Computed values

| Crystal | Space group | System | experiment | Method | Remark | Result |
|---|---|---|---|---|---|---|
| orthorhombic Co₅Pd₃Pb₂Ge₂ | Pmm2, No. 25 | P = 4.5 GPa | - | RPBE | - | density of states within about 0.4 eV of the Fermi energy 0.946 states/eV per atom; spin polarization near the Fermi level -24.36 %; largest local magnetic moment (spin contribution) 1.201 Bohr magnetons |
| monoclinic Hf₂PtNiSi₂ | P2₁/m, No. 11 | fixed Ti₂PtNiSi₂ cell | - | DFT-PBEsol | - | density of states within about 0.4 eV of the Fermi energy 0.316 states/eV per atom |
| monoclinic TiRu₃O₈ | C2/m, No. 12 | uniaxial [001] strain of -3% | - | DFT-r2SCAN | - | density of states within about 0.4 eV of the Fermi energy 0.627 states/eV per atom; strain energy 3.464 meV atom⁻¹; applied uniaxial stress (σ > 0 for tension) -3.282 GPa |
| tetragonal TaNbO₄ | P4̄2₁m, No. 113 | - | - | DFT-PBE | - | density of states within about 0.4 eV of the Fermi energy 0.458 states/eV per atom |
| tetragonal CuMnSb | I4̄m2, No. 119 | uniaxial [110] strain of +2% | unstrained CuMnSb (cubic, F-43m): ordered moment = 3.9 μB (for Mn, 4.2 K) | DFT-PBEsol | - | density of states within about 0.4 eV of the Fermi energy 0.400 states/eV per atom; largest local magnetic moment (spin contribution) 3.834 Bohr magnetons; strain energy 1.205 meV atom⁻¹; applied uniaxial stress (σ > 0 for tension) 1.086 GPa |
| cubic LiMn₂S₄ | Fd3̄m, No. 227 | uniaxial [110] strain of -1.5% | - | DFT-PBE | doubtful | density of states within about 0.4 eV of the Fermi energy 0.483 states/eV per atom; spin polarization near the Fermi level -67.95 % |
| trigonal VW₂NbS₈ | P3m1, No. 156 | - | - | DFT-PBE | doubtful: the average over energy may be far from the value at the Fermi level itself, and can even change the other way | density of states within about 0.4 eV of the Fermi energy 0.319 states/eV per atom; spin polarization near the Fermi level -9.19 % |
| RuCo3Si8 | Cmmm | at 10 GPa | - | DFT-PBE | - | density of states within about 0.4 eV of the Fermi energy 0.385 states/eV per atom |